{"compound": "Al3CrS6", "space_group": "R3", "method": "r2SCAN meta-GGA", "net magnetization [μB/atom]": 0.00}
{"compound": "Mn2RhS4", "space_group": "C2/m", "method": "r2SCAN meta-GGA", "net magnetization [μB/atom]": 0.00}
{"compound": "FeTa2O6", "space_group": "P42/mnm", "method": "r²SCAN+U", "net magnetization [μB/atom]": 0.00}
{"compound": "SrCrU2N5", "space_group": "Immm", "method": "r2SCAN meta-GGA", "net magnetization [μB/atom]": 0.00}
{"compound": "MnS8Ti4", "space_group": "P-3m1", "method": "r²SCAN+rVV10", "net magnetization [μB/atom]": 0.24}
{"compound": "BiCu6O8", "space_group": "Fm-3m", "method": "r²SCAN+U", "net magnetization [μB/atom]": 0.00}
{"compound": "Li4Pu3S8Zr", "space_group": "R-3m", "method": "r2SCAN meta-GGA", "net magnetization [μB/atom]": 1.00}
{"compound": "AlCr4V", "space_group": "P4/mmm", "method": "r2SCAN meta-GGA", "net magnetization [μB/atom]": 0.46}